Simulation summary

Task: estimate the r2SCAN result for scandium cobalt silicide (Sc3Co2Si7) [Cmmm].
Answer: volume-normalized absorption cross section of a small nanosphere in water (400–700 nm) 13 μm²/μm³ and volume-normalized absorption cross section of a small nanosphere in water (700–1350 nm) 5.1 μm²/μm³